BaCuTe2 [P4/nmm, tetragonal] / r2SCAN+rVV10 / net spin moment 0.00 μ_B/atom
MnSiP [Aea2, orthorhombic] / r²SCAN / net spin moment 0.00 μ_B/atom
LiBeBr3 [P4_2/mnm, tetragonal] / r2SCAN, of the electrons alone, at long wavelengths / optical birefringence 0.045 / refractive index 1.690
CuHg2 [P4/mmm, tetragonal] / r2SCAN+rVV10, for the best-conducting or the mean polarisation / lowest plasmon energy for the electric field along the most conductive direction or averaged over directions 8.48 eV
vacancy-ordered double perovskite Cs2TeI6 / r2SCAN+rVV10 / density 4.81 g/cc / energy above the convex hull of competing phases -82 meV per atom / cohesive energy per atom 2.37 eV/atom [experimental value: density = 4.7 g/cm³ (cubic)]
ZrMoSb [I4/mmm, tetragonal] / r²SCAN / heat of formation -0.46 eV/atom
PtTeSe [P3m1, trigonal] / isotropic Eliashberg theory in PBEsol / superconducting critical temperature Tc from the isotropic Eliashberg equations 0.0 K
CsCaBr3 [Pnma, orthorhombic] / r2SCAN+rVV10 / computed band gap 5.31 eV
B19 MoRh [Pmma, orthorhombic] / r²SCAN / heat of formation -0.19 eV/atom
CdPbBi2 [R-3m, rhombohedral] / PBE / net spin moment 0.00 μ_B/atom
Zr5Ge3 [P6_3/mcm, hexagonal] / anisotropic Eliashberg theory in r2SCAN / anisotropic Migdal–Eliashberg critical temperature Tc calculated with r²SCAN 0.0 K
BaCo2Ga6Al3 [P6/mmm] / phonons alone in PBEsol, at 300 K / electron mean free path at 300 K 19.2 nm